Calculated properties

a-InGaZnO<sub>4</sub> (cooling rate 3 K/ps), O atom (bonded to 2 In, 1 Ga and 1 Zn; to 2 In and 1 Ga without the defect; 2.05 Å from the defect) at an O vacancy (charge 0; the missing O was bonded to 2 In and 1 Zn; nearest metals In at 1.8 Å, In at 1.9 Å, Zn at 2.0 Å, Ga at 3.0 Å and Zn at 3.4 Å) by r²SCAN (remark: not checked against measurements; a learned potential made the glass; with the core hole its sign may differ) => initial-state O 1s core-level shift (CLS) from the mean O binding energy in the defect-free film 0.25 eV, initial-state oxygen 1s core-electron binding energy minus that of the same atom without the defect 0.37 eV